First-principles data

Calculations on an O atom (bonded to 2 In and 1 Ga; 3.87 Å from the defect) at an O vacancy holding two H (charge +2; as one H on metal and a hydroxyl; the missing O was bonded to 1 Ga and 2 Zn; nearest metals Ga at 1.8 Å, Zn at 2.5 Å, Zn at 2.8 Å, In at 3.1 Å and Ga at 3.7 Å) in amorphous InGaZnO4 of low density (4.75 g/cm³) with r2SCAN (remark: not checked against measurements; a learned potential made the glass; without the cell's charged background, about 0.2 eV higher per unit of positive charge; with the core hole its sign may differ) yield an initial-state O 1s binding-energy shift (relative to its element's mean in the defect-free film) of 0.37 eV and an initial-state O 1s binding-energy shift (relative to the same atom without the defect) of 0.11 eV.
Calculations on an O atom (bonded to 1 In and 3 Zn; 2.87 Å from the defect) at interstitial H (charge -1; as a hydroxyl; nearest metals Zn at 2.4 Å, Zn at 2.4 Å, Zn at 2.6 Å, Zn at 2.8 Å and Zn at 2.9 Å) in amorphous In-Zn-O with In:Zn = 1:5 with r2SCAN (remark: not checked against measurements; a learned potential made the glass; it may ionize in a larger cell; metals trap two of the electrons, and in HSE06 such forms are almost never as stable as charge +1; includes a lasting rearrangement of the glass; without the cell's charged background, about 0.2 eV higher per unit of positive charge; with the core hole its sign may differ) yield an initial-state O 1s binding-energy shift (relative to its element's mean in the defect-free film) of 0.24 eV and an initial-state O 1s binding-energy shift (relative to the same atom without the defect) of -0.08 eV.